DFT results

r2SCAN+rVV10 predicts that BaPb3S4 (Pm-3m) has a calculated energy band gap of 0.85 eV. HSE06 hybrid DFT predicts that Fr3SbTe3 (P213) has a calculated energy band gap of 2.44 eV. HSE06 hybrid DFT gives Ba3Ag2O5 (Pbca) a calculated energy band gap of 1.87 eV. r2SCANh predicts that YN (P63/mmc) has a calculated energy band gap of 1.70 eV. In the lab, YN (Fm-3m) shows a band gap of 1.5 eV. HSE06 hybrid DFT gives KBTeO5 (Pna21) a calculated energy band gap of 4.12 eV. r2SCANh predicts that Ca2SnAsS6O24 (R3) has a calculated energy band gap of 2.48 eV. HSE06 hybrid DFT gives Li2ZnMo2O8 (R3) a calculated energy band gap of 5.69 eV. HSE06 hybrid DFT predicts that Nb2Se9 (P-1) has a calculated energy band gap of 1.48 eV. HSE06 hybrid DFT predicts that GaAlN2 (Pmc21) has a calculated energy band gap of 4.42 eV. HSEsol gives Sn2Ge3O8 (R-3m) a calculated energy band gap of 4.29 eV. HSE06 hybrid DFT gives Zr4O6(OH)4·H2O (C2/c) a calculated energy band gap of 5.63 eV. HSE06 hybrid DFT predicts that CsAg (Pm-3m) has a calculated energy band gap of 0.00 eV. r2SCAN meta-GGA predicts that YGe3 (P63/mcm) has a calculated energy band gap of 0.00 eV. HSE06 hybrid DFT predicts that PaON (Pnma) has a calculated energy band gap of 3.17 eV. r2SCAN meta-GGA predicts that Tb2Co7B3 (P6/mmm) (remark: 4f levels left out) has a calculated energy band gap of 0.00 eV. r2SCAN meta-GGA gives Y7ScO12 (C2/c) a calculated energy band gap of 4.53 eV. DFT (PBEsol) predicts that Sc10Zr5Ru10Ag9Si (I4) has a calculated energy band gap of 0.00 eV. r2SCAN meta-GGA predicts that ScNiAl2 (Cmcm) has a calculated energy band gap of 0.00 eV. HSE06 hybrid DFT predicts that Cu2PdGeO4 (C2/m) has a calculated energy band gap of 2.28 eV. optB86b-vdW gives AlSCl (P-3m1) a calculated energy band gap of 3.45 eV. HSE06 hybrid DFT gives CaCu(PO4)(OH) (P212121) a calculated energy band gap of 3.83 eV. r2SCAN meta-GGA gives ordered Ca2Sn0.5Si0.5O2 (Pmn21) a calculated energy band gap of 1.57 eV. r2SCAN+rVV10 gives FeC (F-43m) a calculated energy band gap of 0.68 eV. DD-r2SCANH with spin-orbit coupling gives KMo2O4F5 (Pmn21) a calculated energy band gap of 6.48 eV. HSE06+D3 predicts that MgZn3(SeH)Se3Cl (P21/m) has a calculated energy band gap of 3.02 eV. HSE06 hybrid DFT gives AsP3 (Pm) a calculated energy band gap of 0.16 eV. G0W0 with spin-orbit coupling predicts that Cd2SiS4 (Pnma) has a calculated energy band gap of 3.10 eV. HSE06 hybrid DFT predicts that tetragonal SrMoO4 has a calculated energy band gap of 5.25 eV. r2SCAN+U predicts that NaHgVO4 (Imma) has a calculated energy band gap of 2.11 eV. r2SCAN meta-GGA predicts that CsIr4Ga2Sn2 (I4/mmm) has a calculated energy band gap of 0.00 eV. r2SCAN+rVV10 predicts that In4GeTe4 (I-4) has a calculated energy band gap of 1.01 eV. HSE06 hybrid DFT gives ZnAl(PO4)F2 (Pna21) a calculated energy band gap of 6.99 eV.